DFT results

α-aluminium oxide (No. 167), Ta in an interstitial position (Ta_i), total magnetic moment 0 μB for q = +3 and 1 μB for q = +2, metastable configuration at q = +2
functional: r2SCAN
remark: one charge is never the lowest (negative U); it has rearranged away from the named sites; such energies were too low in their lab check
vertical transition energy for radiative electron capture, initial charge state +3: 1.36 eV
vertical excitation energy from the defect level to the CBM, initial charge state +2: 3.67 eV
vertical emission energy for radiative hole capture at charge state +2: 3.48 eV
vertical hole photoionization energy of the defect in charge state +3: 5.79 eV

c-indium sesquioxide, Re on the In site (Re_In), indium site having 6 oxygen neighbours, mean distance 2.19 Å, excess of spin-up over spin-down worth 0 μB at charge +4 and 1 μB at charge +3
functional: DD-r2SCAN
remark: the host also self-traps holes; such values missed their lab check
vertical emission energy for radiative hole capture at charge state +3: 0.15 eV
vertical hole photoionization energy of the defect in charge state +4: 1.83 eV

β-gallia (No. 12), Mo on the Ga site (Mo_Ga), gallium site having 6 oxygen neighbours, mean distance 2.00 Å, excess of spin-up over spin-down worth 2 μB at charge +1 and 3 μB at charge 0
functional: HSE06
remark: the host also self-traps holes; such energies were too low in their lab check
vertical emission energy for radiative hole capture at charge state 0: 2.16 eV
vertical hole photoionization energy of the defect in charge state +1: 4.14 eV

silicon-I, substitutional Pt dopant complexed with a substitutional Te dopant (Pt_Si–Te_Si), total magnetization (μB): 1 for q = +1, 0 for q = 0
functional: DD-r2SCAN
remark: the spin is unsure; such values missed their lab check
vertical transition energy for radiative electron capture, initial charge state +1: 0.37 eV
vertical excitation energy from the defect level to the CBM, initial charge state 0: 0.70 eV
vertical emission energy for radiative hole capture at charge state 0: 0.45 eV
vertical hole photoionization energy of the defect in charge state +1: 0.78 eV

cubic Y2O3 (Ia-3), Co on Y's site, on the Y site with 6 O neighbours at a mean 2.28 Å, net spin 6 μB at charge +2 and 5 μB at charge +1, in a metastable form at charge +1
functional: r2SCAN
remark: the same atoms are lower as another defect; the spin is unsure; one charge would lose its carrier to a band; such energies were too low in their lab check
vertical transition energy for radiative electron capture, initial charge state +2: 3.77 eV

monoclinic hafnium dioxide, Ti on the Hf site complexed with N in an interstitial position (Ti_Hf–N_i), total magnetization (μB): 1 for q = 0, 0 for q = -1
functional: r2SCAN
remark: one charge is never the lowest (negative U); the host also self-traps holes; such energies were too low in their lab check
vertical emission energy for radiative hole capture at charge state -1: 0.50 eV
vertical hole photoionization energy of the defect in charge state 0: 3.26 eV

α-quartz SiO2 (P3221), interstitial B, net spin 1 μB at charge 0 and 0 μB at charge -1, in a metastable form at charge 0
functional: r2SCAN
remark: one charge is never the lowest (negative U); such energies were too low in their lab check
vertical transition energy for radiative electron capture, initial charge state 0: 1.13 eV
vertical excitation energy from the defect level to the CBM, initial charge state -1: 4.42 eV
vertical emission energy for radiative hole capture at charge state -1: 2.19 eV
vertical hole photoionization energy of the defect in charge state 0: 5.47 eV

HfZrO4 (Pc), interstitial N, net spin 0 μB at charge +3 and 1 μB at charge +2, in a metastable form at charge +3
functional: DD-r2SCAN
remark: such values missed their lab check
vertical transition energy for radiative electron capture, initial charge state +3: 3.54 eV

hexagonal gallium(III) nitride, As on the N site complexed with F on the N site (As_N–F_N), total magnetization (μB): 1 for q = +1, 0 for q = 0
functional: HSE06
remark: one charge is never the lowest (negative U); such energies were too low in their lab check
vertical transition energy for radiative electron capture, initial charge state +1: 0.21 eV
vertical excitation energy from the defect level to the CBM, initial charge state 0: 2.21 eV
vertical emission energy for radiative hole capture at charge state 0: 1.00 eV
vertical hole photoionization energy of the defect in charge state +1: 3.00 eV

m-zirconium oxide, As on the O site (As_O), 3-coordinate O site, mean O–Zr bond length 2.09 Å, spin-only moments 1 μB (charge +6) and 0 μB (charge +5), charge +5 in a higher-lying local minimum
functional: HSE06
remark: it has rearranged away from the named sites; one charge is never the lowest (negative U); an unsure charge correction; such energies were too low in their lab check
vertical transition energy for radiative electron capture, initial charge state +6: 2.67 eV

hexagonal lanthanum(III) oxide (No. 164), N on the O site (N_O), total magnetic moment 0 μB for q = +1 and 1 μB for q = 0, metastable configuration at q = 0
functional: HISS
remark: one charge is never the lowest (negative U); the host also self-traps holes; such values missed their lab check
vertical emission energy for radiative hole capture at charge state 0: 3.71 eV

tetragonal strontium titanium oxide (No. 140), Cu on the Ti site (Cu_Ti), total magnetization (μB): 1 for q = +2, 0 for q = +1
functional: HSE06
remark: a lower electronic state was found; depends on the cell's size; may include a distortion of the host itself; such energies were too low in their lab check
vertical transition energy for radiative electron capture, initial charge state +2: 1.34 eV
vertical hole photoionization energy of the defect in charge state +2: 2.02 eV

3C-gallium(III) phosphide, native P interstitial (P_i), total magnetic moment 0 μB for q = +1 and 1 μB for q = 0, metastable configuration at q = +1
functional: DD-r2SCAN
remark: such values missed their lab check
vertical transition energy for radiative electron capture, initial charge state +1: 1.69 eV
vertical excitation energy from the defect level to the CBM, initial charge state 0: 2.18 eV
vertical emission energy for radiative hole capture at charge state 0: 0.17 eV
vertical hole photoionization energy of the defect in charge state +1: 0.67 eV

rutile TiO2 (P42/mnm), Pt on Ti's site, net spin 0 μB at charge 0 and 1 μB at charge -1
functional: HISS
remark: depends on the cell's size; the host also self-traps holes; such values missed their lab check
vertical emission energy for radiative hole capture at charge state -1: 2.32 eV

cassiterite (stannic oxide), Pt on the Sn site (Pt_Sn), total magnetization (μB): 1 for q = +1, 0 for q = 0
functional: HSE06
remark: such energies were too low in their lab check
vertical transition energy for radiative electron capture, initial charge state +1: 1.31 eV
vertical excitation energy from the defect level to the CBM, initial charge state 0: 2.72 eV
vertical emission energy for radiative hole capture at charge state 0: 0.14 eV
vertical hole photoionization energy of the defect in charge state +1: 1.55 eV

4H-silicon carbide, P on the C site complexed with Ti on the Si site (P_C–Ti_Si), on the quasi-cubic site of C and the quasi-cubic site of Si, net spin 0 μB at charge +1 and 1 μB at charge 0
functional: DD-r2SCAN
remark: such values missed their lab check
vertical transition energy for radiative electron capture, initial charge state +1: 0.65 eV
vertical excitation energy from the defect level to the CBM, initial charge state 0: 1.41 eV
vertical emission energy for radiative hole capture at charge state 0: 2.09 eV
vertical hole photoionization energy of the defect in charge state +1: 2.85 eV

rutile GeO2 (P42/mnm), Tc on Ge's site, net spin 2 μB at charge +1 and 3 μB at charge 0
functional: DD-r2SCAN
remark: such values missed their lab check
vertical transition energy for radiative electron capture, initial charge state +1: 2.45 eV
vertical excitation energy from the defect level to the CBM, initial charge state 0: 4.30 eV
vertical emission energy for radiative hole capture at charge state 0: 0.70 eV
vertical hole photoionization energy of the defect in charge state +1: 2.55 eV

zinc-blende ZnS (No. 216), Ge on the Zn site (Ge_Zn), total magnetization (μB): 1 for q = +1, 0 for q = 0
functional: DD-r2SCAN
remark: such values missed their lab check
vertical transition energy for radiative electron capture, initial charge state +1: 1.30 eV
vertical excitation energy from the defect level to the CBM, initial charge state 0: 2.61 eV
vertical emission energy for radiative hole capture at charge state 0: 1.33 eV
vertical hole photoionization energy of the defect in charge state +1: 2.64 eV

zinc-blende GaAs (F-43m), Zn on Ga's site next to a vacancy of Ga, net spin 0 μB at charge -2 and 1 μB at charge -3
functional: r2SCAN
remark: the same atoms are lower as another defect; the spin is unsure; the pair isn't bound at some charges; such energies were too low in their lab check
vertical transition energy for radiative electron capture, initial charge state -2: 0.44 eV
vertical excitation energy from the defect level to the CBM, initial charge state -3: 0.54 eV
vertical emission energy for radiative hole capture at charge state -3: 0.42 eV
vertical hole photoionization energy of the defect in charge state -2: 0.52 eV

zinc-blende ZnSe (F-43m), vacancy of Zn, net spin 1 μB at charge +1 and 0 μB at charge 0
functional: HISS
remark: the same atoms are lower as another defect; such values missed their lab check
vertical transition energy for radiative electron capture, initial charge state +1: 2.11 eV
vertical hole photoionization energy of the defect in charge state +1: 0.75 eV

sphalerite-type cadmium telluride, Re on the Cd site (Re_Cd), total magnetic moment 4 μB for q = +1 and 5 μB for q = 0, metastable configuration at q = +1
functional: HISS
remark: such values missed their lab check
vertical transition energy for radiative electron capture, initial charge state +1: 0.91 eV
vertical excitation energy from the defect level to the CBM, initial charge state 0: 1.62 eV
vertical emission energy for radiative hole capture at charge state 0: 0.23 eV
vertical hole photoionization energy of the defect in charge state +1: 0.94 eV

zinc-blende AlAs (F-43m), interstitial H, net spin 1 μB at charge 0 and 0 μB at charge -1
functional: DD-r2SCAN
remark: one charge is never the lowest (negative U); such values missed their lab check
vertical transition energy for radiative electron capture, initial charge state 0: 0.81 eV
vertical hole photoionization energy of the defect in charge state 0: 1.54 eV

β-silicon nitride, Hf on the Si site complexed with a vacant N site (Hf_Si–Va_N), nitrogen site having 3 silicon neighbours, mean distance 1.73 Å, excess of spin-up over spin-down worth 0 μB at charge +1 and 1 μB at charge 0
functional: DD-r2SCAN
remark: such values missed their lab check
vertical transition energy for radiative electron capture, initial charge state +1: 3.40 eV
vertical excitation energy from the defect level to the CBM, initial charge state 0: 5.21 eV
vertical emission energy for radiative hole capture at charge state 0: 1.74 eV
vertical hole photoionization energy of the defect in charge state +1: 3.55 eV

HfSiO4 (I41/amd), Cu on Hf's site, net spin 3 μB at charge 0 and 2 μB at charge -1
functional: r2SCAN
remark: the same atoms are lower as another defect; the spin is unsure; such energies were too low in their lab check
vertical transition energy for radiative electron capture, initial charge state 0: 4.96 eV
vertical hole photoionization energy of the defect in charge state 0: 1.03 eV